compound  symmetry  case  method  remark  result
VSnS2Se2  Pm, No. 6  atomically thin sheet, thickness of 2 layers  r2SCAN+D3(BJ)  -  average DOS within approximately ±0.2 eV of the Fermi level 0.345 states/eV per atom; largest single-site spin moment (m_max) 1.320 μB
Sr8Ag(100) surface  I4/mmm, No. 139  13.7 Å thick layer  r2SCAN+SOC  -  average DOS within approximately ±0.2 eV of the Fermi level 1.278 states/eV per atom
Ta4WMo  -  slab model of the (110) surface, thickness of about 9 Å, with substitution of the outermost W by Fe  r2SCAN  -  average DOS within approximately ±0.2 eV of the Fermi level 0.863 states/eV per atom
CoPt2(001) surface  Cmcm, No. 63  3.8 Å thick layer  LDA  -  average DOS within approximately ±0.2 eV of the Fermi level 1.753 states/eV per atom; spin polarization around the Fermi energy -52.46 %; largest single-site spin moment (m_max) 1.998 μB
Y6Al2N  Fm-3m  (111) surface, 16.4 Å film  HSE06  -  average DOS within approximately ±0.2 eV of the Fermi level 0.705 states/eV per atom
Nb4GeC2Sb(11-20) surface  P-6m2, No. 187  6.5 Å thick layer  r2SCAN  doubtful  average DOS within approximately ±0.2 eV of the Fermi level 0.517 states/eV per atom
SmCo2Ge2  I4/mmm, No. 139  -  r2SCAN  -  average DOS within approximately ±0.2 eV of the Fermi level 1.193 states/eV per atom; spin polarization around the Fermi energy 64.21 %; largest single-site spin moment (m_max) 5.287 μB
Ti5Ru4Pd(101) surface  P4/mmm, No. 123  9.0 Å thick layer  HSE06  -  average DOS within approximately ±0.2 eV of the Fermi level 0.388 states/eV per atom
BaLa2Zn3(110) surface  P4/mmm, No. 123  8.0 Å thick layer  optB88-vdW  -  average DOS within approximately ±0.2 eV of the Fermi level 0.934 states/eV per atom
BaZn2AlSn(100) surface  I4mm, No. 107  4.6 Å thick layer  r2SCAN  -  average DOS within approximately ±0.2 eV of the Fermi level 0.488 states/eV per atom
Zr2TiZn3  -  (101) film, about 12 Å thick ({310} on the underlying cubic axes)  HSEsol  -  average DOS within approximately ±0.2 eV of the Fermi level 0.666 states/eV per atom
AgZn2Ga(11-20) surface  R3m, No. 160  8.7 Å thick layer  r2SCAN  doubtful  average DOS within approximately ±0.2 eV of the Fermi level 0.291 states/eV per atom
Pt4AuCu  P4/mmm  (110) surface, 5.9 Å film  vdW-DF3-opt2  -  average DOS within approximately ±0.2 eV of the Fermi level 1.236 states/eV per atom
Ti4AuC2As  P-6m2, No. 187  -  PBEsol  -  average DOS within approximately ±0.2 eV of the Fermi level 0.695 states/eV per atom; VRH shear modulus G 49.34 GPa; Young's modulus (Voigt–Reuss–Hill average) 135.4 GPa; elastic constant C11 223.2 GPa; elastic constant C12 172.8 GPa; elastic constant C13 125.8 GPa
Ca2Ag(100) surface  I4/mmm, No. 139  9.2 Å thick layer  HISS  doubtful  average DOS within approximately ±0.2 eV of the Fermi level 0.706 states/eV per atom
Pt2CuAl(100) surface  I4/mmm, No. 139  9.9 Å thick layer  HSE06  -  average DOS within approximately ±0.2 eV of the Fermi level 0.230 states/eV per atom